Computed values

When a surface Ir atom (bonded to 9 Ir, and to I of the adsorbate; level with the adsorbate-free surface's top heavy atom; one of 3 alike) beside intact adsorbed HfI4 on clean Ir(111) (coverage = 0.98/nm2) is calculated with r²SCAN ΔSCF on r²SCAN+rVV10 geometries (remark: its lab check passed, but had no case like this; partly dissociated, with a bond stretched by over 18%; at best metastable, as a reacted form is lower), the E$_B$(Ir 4f7/2) (E$_F$ = 0, calibrated to one experimental line) is 60.40 eV, the E$_B$(Ir 4f7/2) − E$_B$(substrate Ir 4f7/2) is -0.41 eV, the initial-state term of ΔE$_B$(Ir 4f7/2) relative to the substrate line is -0.41 eV and the relaxation contribution to the Ir 4f7/2 chemical shift with respect to the substrate peak is 0.00 eV.